Simulation summary

[DFT-r2SCAN] Co2PtIr2Al3 (Pmm2): magnetic moment = 0.23 Bohr magnetons per atom
[HSE12s] Mo2S2SeTe, freestanding sheet, both in-plane lattice constants changed by +0.8% (remark: doubtful): EA = 4.43 eV
[DFT (LDA)] Ba3Ag3AuIn2 (Cm), (100) in-plane biaxial strain of -0.5%: DOS within ~0.2 eV of E_F = 0.657 states/eV per atom
[DFT-r2SCAN] Ag2CuIn4 (C2/m), pressure: 2 GPa: longest center-to-vertex distance in the Cu coordination polyhedron = 2.692 Å, relative volume variation = -2.723 %
[DD-PBE0] Sc2S3 (Fddd), under biaxial strain of +2.4% in the (001) plane, other dimensions fixed: calculated minimum direct band gap = 2.113 eV [measured: unstrained Sc2S3 (Fddd): band gap = 2.8 eV]
[DFT-PBEsol] EuAgSF (P4/nmm): heat of formation = -2.03 eV/atom
[OFR2] TiBi (P63/mmc), initialized in the NiAs-type phase: cell volume per atom = 23.3 Å3/atom
[DFT-HSE06] TaMnSe5 (P21/m), in the ferromagnetic phase: magnetic moment = 0.56 Bohr magnetons per atom